Simulation summary

According to HSE06, Mg2SiAl2 (P2/m) has a volume of 18 Å³ per atom.
At the HSE06 level, GaAlRb2S4 (Pm) ((2,2) superlattice) shows a calculated band gap of 4.1 eV.
At the r2SCAN level, Mo3Cr3Si2 (R-3) ((2,2) superlattice) shows a N(E) within ~0.4 eV of E_F of 0.592 states/eV per atom.
According to PBEsol+DMFT, PbFeNbLi (F-43m) has a maximum PM-phase persistent d-shell moment of 0.063 μ_B and a maximum instantaneous local moment of a d shell of 1.759 μ_B.
According to optB86b-vdW, PtIrCaSiGe (Pmm2) ((1,1) superlattice) has a N(E) within ~0.4 eV of E_F of 0.366 states/eV per atom.
At the r2SCAN level, PtNiYB2C (Cmme) ((1,1) superlattice) shows a crystallographic density D_x of 8.831 g/cm³, a mean nearest-neighbour (NN) spacing of 1.888 angstrom, an a-axis lattice constant of 5.209 angstrom, a cell length b of 10.61 angstrom, a cell parameter along the c axis of 5.121 angstrom and an average bond length from Pt to its 4 closest atoms of 2.232 angstrom.
According to LAK, an atomically thin sheet of GaInSSe2 (two monolayers in the same orientation, selenium above selenium) (remark: doubtful: the smearing may have much effect on the result) has a CBM depth below vacuum of 3.7 eV.
At the HSE06+D3 level, an atomically thin sheet of BSe (bilayer, 180° twist, Se on top of B) shows a CBM depth below vacuum of 2.8 eV.
According to optPBE-vdW, Al2NiCoTi (Pm) ((1,1) superlattice) (remark: doubtful: it includes the strain energy of another functional's geometry) has a ΔH_f of -0.2 eV atom⁻¹.
According to vdW-DF2, Cu3Ti2 (P4/nmm) has a N(E) within ~0.4 eV of E_F of 0.577 states/eV per atom, a spin polarization near the Fermi level of 1.21 % and a largest single-site spin moment (m_max) of 0.271 μ_B.
At the r2SCAN level, TiRhCu4 (F-43m) shows a bulk elastic modulus of 185 GPa.
At the HSE06 level, ScYC3N6 (Cm) ((1,1) superlattice) shows a median photon energy hν for optical transitions of 7.838 eV.
According to SevenNet-0 (machine-learned potential), GaInPSb (P2221) has a ΔH_f of -0.2 eV atom⁻¹.
At the TM level, MnAsTe2 (R-3m) (1 + 1 superlattice) shows a calculated band gap of 0.0 eV.
According to PBEsol, Ag4Pb2Se3S3 (Cm) (1 + 1 superlattice) has a ΔH_f of -0.1 eV atom⁻¹.
At the PBEsol level, WRh (Pmma) shows a volume of 14 Å³ per atom.
At the LDA level, Ge2SnPbC2 (Pmm2) (2 + 2 superlattice) (remark: doubtful: it includes the strain energy of another functional's geometry) shows a ΔH_f of 0.9 eV atom⁻¹.
According to PBEsol, SnNi2Co2U (P-4m2) ((2,2) superlattice) has a crystallographic density D_x of 11.99 g/cm³, a mean nearest-neighbour (NN) spacing of 2.550 angstrom, an a-axis lattice constant of 4.873 angstrom, a cell parameter along the c axis of 6.906 angstrom, an average bond length from Co to its 6 closest atoms of 2.438 angstrom and an average bond length from Ni to its 6 closest atoms of 2.438 angstrom.
At the PBEsol level, CdZnCa2P2 (P2/m) ((2,2) superlattice) shows a volume of 22 Å³ per atom.
At the LDA level, Ni2PdPtSi2 (P4mm) (1 + 1 superlattice) shows a calculated band gap of 0.0 eV.
At the HSE06 level, BaSb2 (P21/m) shows a calculated band gap of 0.0 eV.
According to r2SCAN+rVV10, NbSe2 (R-3m) has a N(E) within ~0.4 eV of E_F of 0.524 states/eV per atom.
According to r2SCAN, In2Se2TeS (C2/m) ((2,2) superlattice) has a volume of 27 Å³ per atom.
At the PBEsol level, Au6CuPdIn2 (P3m1) (2 + 2 superlattice) shows a volume of 19 Å³ per atom.
According to r2SCAN, AgRu4MoNbTi (P4mm) ((2,2) superlattice) has a crystallographic density D_x of 10.30 g/cm³, a mean nearest-neighbour (NN) spacing of 2.664 angstrom, an a-axis lattice constant of 4.373 angstrom, a cell parameter along the c axis of 12.63 angstrom, an average bond length from Nb to its 8 closest atoms of 2.706 angstrom and an average bond length from Ti to its 8 closest atoms of 2.690 angstrom.
At the MS-B86bl level, Ag2GeSTe2 (Cmc21) (remark: doubtful: it includes the strain energy of another functional's geometry) shows a ΔH_f of -0.1 eV atom⁻¹.
According to AFQMC, wurtzite GaAs (P63mc) has a cohesion energy of 3.390 eV atom⁻¹. When GaAs (zincblende, F-43m) is measured, the cohesive energy is 155 kcal/mol, or 3.36 eV per atom.
According to r2SCAN, NiCo (P4/nmm) ((2,2) superlattice) has a magnetic moment of 1.3 μ_B/atom. In experiments on NiCo (Fm-3m), the saturation moment per atom is 1.2 μB (extrapolated to 0 K and infinite field, magnetic induction).
At the PET-MAD-S 1.6 (machine-learned potential) level, ZnHgS2 (Cm) shows a volume of 23 Å³ per atom.
At the r2SCAN level, Au5Ag5Pt2 (Pmmm) ((1,1) superlattice) shows a ΔH_f of -0.1 eV atom⁻¹.
According to PET-OMat-S (machine-learned potential), Y2N (P63mc) has a ΔH_f of -1.1 eV atom⁻¹.
At the PBEsol+DMFT level, body-centered cubic Pd shows a maximum PM-phase persistent d-shell moment of 0.093 μ_B, a maximum instantaneous local moment of a d shell of 0.728 μ_B and a quasiparticle mass renormalization of 1.219.